an O vacancy near the interface of amorphous Al2O3 on amorphous SiO2, 0.5 Å into the amorphous SiO2 from interface 1, at a site bonded to 1 Al + 1 Si / DFT (r2SCAN) (remark: one site in one model; a metastable level in HSE06; the same calculation in HSE06 missed its lab check) / Fermi level above the amorphous Al2O3 VBM at which charge states +2 and +1 have equal formation energy: 1.63 eV / Fermi level above the amorphous Al2O3 VBM at which charge states +1 and 0 have equal formation energy: 0.70 eV